| Crystal | Space group | System | Theory | Remark | Result |
|---|---|---|---|---|---|
| tetragonal Ga2AuAgSe4 | I-4 | Si incorporated on the Ga sublattice (site 1 of 2), on 1 of 10 sublattice sites | SG4 | - | substitution energy 1.4 eV |
| monoclinic TiS3 | P2_1/m | Be incorporated on the S sublattice (site 3 of 3), on 1 of 24 sublattice sites | rVV10 | doubtful: the moment doesn't fit the electron count, so bands are partly filled on this k-mesh | net spin moment of the cell 0.806 μB; largest spin moment on one atom 0.243 μB |